| crystal | symmetry | functional | result |
|---|---|---|---|
| hexagonal BaHgPb | P6_3mc, No. 186 | r²SCAN | volume per atom 34.3 Å³ per atom |
| orthorhombic LiAl2SbO6 | Pmn2_1, No. 31 | HSE06 | calculated electronic band gap 5.46 eV |
| CuFe3S5 | P21 | r²SCAN | largest atomic magnetic moment 3.38 Bohr magnetons; magnetisation μ_0M 0.00 T; lowest energy among non-FM spin configurations, referenced to FM -489 meV per magnetic atom |
| orthorhombic ScAlC | Cmcm, No. 63 | r²SCAN | volume per atom 15.2 Å³ per atom |
| CuZn2GaSe4 | P-42m | r²SCANh | formation energy -0.76 eV atom⁻¹ |
| B4P2O11 | C2 | r²SCAN | calculated electronic band gap 7.29 eV |
| monoclinic Cs2ThF6 | C2/m, No. 12 | HSE06 | net magnetic moment μ 0.00 μB per atom |
| triclinic BiMnO(AsO4) | P-1, No. 2 | r²SCAN+U | calculated E_g^dir 2.83 eV |